We ran PBE+D3(BJ) on monoclinic titanium tetrachloride (TiCl4) [P2/c, monoclinic] (on the lattice of HfCl4) and found that its lowest optical phonon at the zone centre (negative if imaginary) is 33.30 cm⁻¹, its mean electronic relative permittivity is 3.590 and its long-wavelength refractive index (mean over directions) is 1.895.